Computed values

Task: estimate the RPBE ΔSCF on r2SCAN+rVV10 geometries result for a Cl atom (bonded to 3 Rh of the surface; one of 2 alike) of the adsorbed product of the step SiH2Cl* → SiH2* + Cl* (earlier: SiH2Cl2 dissociates at its bond to Cl) on bare Rh(111) surface (adsorption density 1.01 nm⁻²) (remark: its lab check passed, but had no case like this; the product may have lower forms).
Answer: core-level Cl 2p3/2 binding energy (from the Fermi level, calibrated to one measured line) 198.60 eV

Task: estimate the TASK on r2SCAN geometries result for SnO$_2$:As (P42/mnm, 2.08% of Sn sites, [As] = 5.7×10²⁰ cm⁻³) (neutral dopants arranged periodically, fixed undoped r2SCAN cell, without spin-orbit interaction) (remark: not checked against measurements).
Answer: shift of the valence band edge on doping (aligned at the host's cores) 0.002 eV, spectral weight kept by the valence band edge 99 %, share of the valence band edge on As 0.0 %, shift of the conduction band edge on doping (aligned at the host's cores) -0.215 eV, spectral weight kept by the conduction band edge 92 % and share of the conduction band edge on As 5.0 %

Q: What does PBEsol ΔSCF on HSE06 geometries give for a C atom (bonded to 1 C at 1.57 Å and 3 Si at 1.93 to 1.95 Å; 1.7 Å from the defect's centre; 3.9 Å into the 4H-SiC from the interface) at a Si vacancy (charge +1; spin moment 1 μB; 5.3 Å into the 4H-SiC from the interface) in a stack of SiO$_2$-covered 4H-SiC(11$\bar{2}$0) (remark: atoms' shifts narrowly missed their lab check; one small model of the interface; atoms move off their sites)?
A: The initial-state part of the C 1s shift (relative to the same atom without the defect) is 1.06 eV and the final-state (screening) part of the C 1s shift (relative to the same atom without the defect) is -0.07 eV.

Task: estimate the ωB97M-V/SMD//B3LYP-D4 result for the aqueous Cd(OH)(H$_2$O)$_2$-SeH + HBr reaction (Cd–Se cleavage, CdSe cluster model) (via initial addition of the incoming ligand to the metal, 1 M etchant as a preformed complex, 3 added explicit waters) (remark: this method missed its lab check; the metal has fewer neighbors than in many solids, so may react far more easily than its film; the metal may hold too few waters; ωB97M-V's barriers on metals are below measured ones).
Answer: Gibbs energy barrier at 25 °C (largest rise from the reactants or any minimum reached first) 48.5 kJ/mol and log10 of the Eyring rate per bond in s⁻¹ (25 °C, 1 mol/L of preassociated etchant) 4.3

Task: estimate the DFT-r2SCAN result for gallium nitride in F$\bar{4}$3m, No. 216 ([110] tensile deformation with full transverse and shear relaxation) (remark: this method missed its lab check).
Answer: ideal tensile strength (first peak of the true stress) 35.0 GPa and ratio of the ideal strength to the Young's modulus 0.119

Task: estimate the binary-encounter-Bethe (BEB) theory on G0W0 levels//ωB97X-D3(BJ) result for gaseous SiH3(SMe) (name: (methanethiolato)silane) (remark: this method missed its lab check).
Answer: peak total electron-impact ionization cross section 11.7 Å²

Q: What does DFT-r2SCAN give for an In atom (bonded to 5 O; 2.77 Å from the defect) at two interstitial H from a split H2 (charge 0; as one H on metal and a hydroxyl; the metals nearest to either H are In at 1.8 Å, Zn at 2.3 Å, Zn at 2.4 Å, In at 2.8 Å and In at 2.8 Å) in In-Zn-O in the amorphous phase (In:Zn at. ratio 5:1) (remark: such values missed their lab check, which had only other elements; a learned potential made the glass)?
A: The quadrupole coupling C_Q of ¹¹⁵In is 300 MHz and the field-gradient asymmetry η is 0.84.

Q: What does DFT-r2SCAN give for a Ga atom (bonded to 5 O at 1.86 to 2.02 Å) in amorphous In-Ga-Zn oxide (In:Ga:Zn = 2:3:1) (defect-free, quenched sample 6) (remark: such values missed their lab check; a learned potential made the glass)?
A: The quadrupole coupling C_Q of ⁷¹Ga is -11.5 MHz and the field-gradient asymmetry η is 0.29.